{"formula": "bare copper(111)", "case": "reaction RuCp2 → C10H9Ru* + H* (by C-H scission; RuCp2 = bis(cyclopentadienyl)ruthenium) at a full inhibitor layer of 3-hexyne (bound by hexyne → C6H9* + ½ H2; 2.7 per nm²), 1.48 nm² surface unit cell", "xc": "rev-vdW-DF2//r²SCAN+rVV10", "remark": "not checked against measurements; an unconfirmed saddle; the inhibitors move aside, over an unknown barrier", "transition-state energy referenced to the reactants at infinite separation [eV]": 1.59, "energy barrier with respect to the adsorbed state [eV]": 2.10, "transition-state energy difference between the inhibited and uninhibited surfaces (inhibited − uninhibited, each at its best site) [eV]": 1.13}
{"formula": "monoclinic (P21/c) ZrO2 with La on 12.5% of the cation sites and compensating vacancies on 3.12% of the O sites", "case": "stress-free, one quasi-random Zr28La4O62 cell", "xc": "r²SCAN+rVV10", "mean net Bader charge of La [e]": 2.15, "mean net Bader charge of Zr [e]": 2.67, "mean net Bader charge of O [e]": -1.34}
{"formula": "interstitial oxygen in amorphous indium zinc oxide (In:Zn = 1:3)", "case": "at a site where it rests at charge 0 as a peroxide ion, with O bonded to Zn at 2.08 Å, In at 2.27 Å, and O bonded to Zn at 2.02 Å, Zn at 2.02 Å, Zn at 2.05 Å", "xc": "hybrid DFT (HSE06)", "remark": "a learned potential made the glass; not checked against measurements, and a related check on crystals missed; a single hole may be bound too weakly; one site in one model; includes a lasting rearrangement of the glass", "correlation energy U including structural relaxation [eV]": -1.07}
{"formula": "a-InGaZnO4 (low density, 4.75 g/cc)", "case": "O atom (neighbours Zn at 1.87 Å (which has 4 O), In at 2.04 Å (5 O), In at 2.10 Å (4 O); 2.84 Å from the defect) at interstitial H (charge -1; as H on metal; nearest metals In at 1.7 Å, Ga at 2.8 Å, Ga at 3.5 Å and Zn at 3.7 Å)", "xc": "r²SCAN ΔSCF", "remark": "not checked against measurements; a learned potential made the glass; usually not the lowest form at this charge; without the cell's charged background, about 0.2 eV higher per unit of positive charge", "E_B(O 1s) − ⟨E_B(O 1s, defect-free film)⟩ [eV]": -0.98}